With PBE0-D3(BJ)//ωB97X-D3(BJ), we obtain for gas-phase TiCl3(OSiH3) fragmentation yielding TiCl3 and SiH3O (remark: not checked against measurements) a bond strength (BDE, 0 K) of 4.57 eV. With PBE0-D3(BJ)//ωB97X-D3(BJ), we obtain for gas-phase Co(SiH3)(CO)2 fragmentation yielding Co(SiH3)(CO) and CO (remark: not checked against measurements; a ground state's spin is unsure) a bond strength (BDE, 0 K) of 1.00 eV.